Computed values

Task: estimate the r²SCAN result for MoTa₂Si₆ in C222.
Answer: calculated density 8.23 g/cm^3, energy above the lowest-energy combination of other phases 26 meV atom⁻¹, cohesive energy 5.92 eV per atom and density of states at the Fermi level 0.26 per eV per atom

Q: What does Boltzmann equation in PET-MAD, on a structure that the potential relaxed and DFT didn't give for OsS₂ in Pa3̄ (temperature: 300)?
A: The average lattice thermal conductivity at room temperature from the Boltzmann transport equation with a machine-learned potential is 30.80 W/m-K, the κL along the highest-κL direction (BTE, MLIP, 300 K) is 30.80 W/m-K, the smallest principal value of the MLIP-based BTE lattice thermal conductivity tensor at room temperature is 30.80 W/m-K, the ratio of κL along the most conductive direction to that along the least conductive at room temperature (Boltzmann transport, ML interatomic potential) is 1.00, the orientation-averaged phonon thermal conductivity at room temperature excluding phonon-isotope scattering (BTE with MLIP force constants) is 32.27 W/m-K and the average phonon linewidth as a percentage of frequency at room temperature from a BTE calculation with a machine learning potential (MLP) is 0.48 %.